When an H atom (neighbours In at 2.29 Å (which has 5 O); nearest O at 2.36 and 2.42 Å) with the most spin in its sphere at interstitial H (charge 0; as H on metal; nearest metals In at 2.3 Å, Ga at 3.1 Å, In at 3.1 Å, Zn at 3.2 Å and In at 3.2 Å) in low-density a-InGaZnO4 (ρ = 5.24 g/cm³) is calculated with HSE06 on r2SCAN geometries (remark: a learned potential made the glass; this form is never the stable one in HSE06), the local s spin magnetization inside the PAW sphere is 0.333 electrons.